First-principles data

Formula, Case, Method, "Nearest-neighbour W–S distance, charge state 0 [Å]", "W off-site displacement, q = 0 [Å]", "Nearest-neighbour W–S distance, charge state -2 [Å]", "W off-site displacement, q = -2 [Å]"
stibnite diantimony trisulfide, "W at the Sb position, Wyckoff 4c, CN = 5 (S), d_avg = 2.70 Å", DD-RSH-CAM, 2.42, 0.27, 2.43, 0.28